Computed values

r2SCAN+rVV10 predicts that Bi₂Mg (space group No. 63) has an absorption of a small sphere in water (400 to 700 nm) of 14 μm²/μm³ and an absorption of a small sphere in water (700 to 1350 nm) of 2.4 μm²/μm³.

r2SCAN meta-GGA gives In₂Ag₅Ca (space group No. 71) an absorption of a small sphere in water (400 to 700 nm) of 27 μm²/μm³ and an absorption of a small sphere in water (700 to 1350 nm) of 2.9 μm²/μm³.

r2SCAN meta-GGA predicts that Co2NiIr (space group I-4m2) has an absorption of a small sphere in water (400 to 700 nm) of 10 μm²/μm³ and an absorption of a small sphere in water (700 to 1350 nm) of 3.5 μm²/μm³.

r2SCAN meta-GGA predicts that Cu₂RhMn (space group No. 123) has an absorption of a small sphere in water (400 to 700 nm) of 12 μm²/μm³ and an absorption of a small sphere in water (700 to 1350 nm) of 4.1 μm²/μm³.

r2SCAN meta-GGA gives Zn₂RuSc (space group No. 139) an absorption of a small sphere in water (400 to 700 nm) of 6.8 μm²/μm³ and an absorption of a small sphere in water (700 to 1350 nm) of 6.2 μm²/μm³.

r2SCAN meta-GGA predicts that Al₃Zn₄CuY₂ (space group No. 115) has an absorption of a small sphere in water (400 to 700 nm) of 15 μm²/μm³ and an absorption of a small sphere in water (700 to 1350 nm) of 6.8 μm²/μm³.

r2SCAN meta-GGA predicts that GaY₅Se₄ (space group No. 87) has an absorption of a small sphere in water (400 to 700 nm) of 22 μm²/μm³ and an absorption of a small sphere in water (700 to 1350 nm) of 13 μm²/μm³.

r2SCAN meta-GGA gives Al₄In₃MgBa₂ (space group No. 115) an absorption of a small sphere in water (400 to 700 nm) of 11 μm²/μm³ and an absorption of a small sphere in water (700 to 1350 nm) of 4.9 μm²/μm³.

r2SCAN meta-GGA gives PtY₆P₂S₃ (space group No. 12) an absorption of a small sphere in water (400 to 700 nm) of 19 μm²/μm³ and an absorption of a small sphere in water (700 to 1350 nm) of 14 μm²/μm³.

r2SCAN meta-GGA gives NdRh2B2C (space group I4/mmm) an absorption of a small sphere in water (400 to 700 nm) of 15 μm²/μm³ and an absorption of a small sphere in water (700 to 1350 nm) of 6.9 μm²/μm³.

r2SCAN meta-GGA predicts that Rh₆NaSi₄ (space group No. 187) has an absorption of a small sphere in water (400 to 700 nm) of 15 μm²/μm³ and an absorption of a small sphere in water (700 to 1350 nm) of 4.7 μm²/μm³.

r2SCAN meta-GGA predicts that AlTi₇ (space group No. 225) has an absorption of a small sphere in water (400 to 700 nm) of 15 μm²/μm³ and an absorption of a small sphere in water (700 to 1350 nm) of 5.3 μm²/μm³.

r2SCAN meta-GGA gives AuWNb₂ (space group No. 65) an absorption of a small sphere in water (400 to 700 nm) of 12 μm²/μm³ and an absorption of a small sphere in water (700 to 1350 nm) of 3.5 μm²/μm³.

r2SCAN meta-GGA gives Ti₂Zr (space group No. 63) an absorption of a small sphere in water (400 to 700 nm) of 12 μm²/μm³ and an absorption of a small sphere in water (700 to 1350 nm) of 3.9 μm²/μm³.

r2SCAN meta-GGA predicts that BiPd₂Y₂ (space group No. 127) has an absorption of a small sphere in water (400 to 700 nm) of 16 μm²/μm³ and an absorption of a small sphere in water (700 to 1350 nm) of 5.2 μm²/μm³.

r2SCAN meta-GGA predicts that Al₄MgY (space group No. 71) has an absorption of a small sphere in water (400 to 700 nm) of 9.3 μm²/μm³ and an absorption of a small sphere in water (700 to 1350 nm) of 3.7 μm²/μm³.

r2SCAN meta-GGA gives Ga₃CuRh₄La₂ (space group No. 115) an absorption of a small sphere in water (400 to 700 nm) of 15 μm²/μm³ and an absorption of a small sphere in water (700 to 1350 nm) of 4.9 μm²/μm³.

r2SCAN meta-GGA predicts that VRu5Ga4 (space group P4/mmm) has an absorption of a small sphere in water (400 to 700 nm) of 11 μm²/μm³ and an absorption of a small sphere in water (700 to 1350 nm) of 6.3 μm²/μm³.

r2SCAN meta-GGA predicts that SnNiCoSc (space group No. 216) has an absorption of a small sphere in water (400 to 700 nm) of 13 μm²/μm³ and an absorption of a small sphere in water (700 to 1350 nm) of 2.6 μm²/μm³.

r2SCAN meta-GGA predicts that BaNi4Ga6 (space group P-6m2) has an absorption of a small sphere in water (400 to 700 nm) of 19 μm²/μm³ and an absorption of a small sphere in water (700 to 1350 nm) of 4.1 μm²/μm³.

r2SCAN meta-GGA predicts that Pd₂La₂GeSb (space group No. 187) has an absorption of a small sphere in water (400 to 700 nm) of 19 μm²/μm³ and an absorption of a small sphere in water (700 to 1350 nm) of 6.1 μm²/μm³.

r2SCAN+rVV10 gives Ca4NTe2 (space group I4/mmm) an absorption of a small sphere in water (400 to 700 nm) of 3.7 μm²/μm³ and an absorption of a small sphere in water (700 to 1350 nm) of 21 μm²/μm³.

r2SCAN meta-GGA predicts that AgPt₃Ca₄ (space group No. 166) has an absorption of a small sphere in water (400 to 700 nm) of 28 μm²/μm³ and an absorption of a small sphere in water (700 to 1350 nm) of 4.8 μm²/μm³.

r2SCAN meta-GGA predicts that AgZn8 (space group I4/mmm) has an absorption of a small sphere in water (400 to 700 nm) of 8.7 μm²/μm³ and an absorption of a small sphere in water (700 to 1350 nm) of 0.77 μm²/μm³.

r2SCAN meta-GGA gives HfTiW4 (space group F-43m) an absorption of a small sphere in water (400 to 700 nm) of 9.8 μm²/μm³ and an absorption of a small sphere in water (700 to 1350 nm) of 3.1 μm²/μm³.

r2SCAN meta-GGA predicts that In₄AuPdBa₂ (space group No. 38) has an absorption of a small sphere in water (400 to 700 nm) of 19 μm²/μm³ and an absorption of a small sphere in water (700 to 1350 nm) of 6.8 μm²/μm³.

r2SCAN+rVV10 gives V₂CTe₂ (space group No. 164) an absorption of a small sphere in water (400 to 700 nm) of 10 μm²/μm³ and an absorption of a small sphere in water (700 to 1350 nm) of 4.6 μm²/μm³.

r2SCAN meta-GGA predicts that In₂Pd₂Ba (space group No. 139) has an absorption of a small sphere in water (400 to 700 nm) of 34 μm²/μm³ and an absorption of a small sphere in water (700 to 1350 nm) of 4.4 μm²/μm³.

r2SCAN meta-GGA gives Zr4AlGe (space group P4/mcc) an absorption of a small sphere in water (400 to 700 nm) of 17 μm²/μm³ and an absorption of a small sphere in water (700 to 1350 nm) of 5.9 μm²/μm³.

r2SCAN meta-GGA predicts that PtPdMo (space group No. 59) has an absorption of a small sphere in water (400 to 700 nm) of 7.4 μm²/μm³ and an absorption of a small sphere in water (700 to 1350 nm) of 3.2 μm²/μm³.

r2SCAN meta-GGA predicts that AlZr₂Hf₃ (space group No. 65) has an absorption of a small sphere in water (400 to 700 nm) of 15 μm²/μm³ and an absorption of a small sphere in water (700 to 1350 nm) of 4.2 μm²/μm³.

r2SCAN meta-GGA predicts that La2Pd2Ge (space group C2/c) has an absorption of a small sphere in water (400 to 700 nm) of 16 μm²/μm³ and an absorption of a small sphere in water (700 to 1350 nm) of 4.5 μm²/μm³.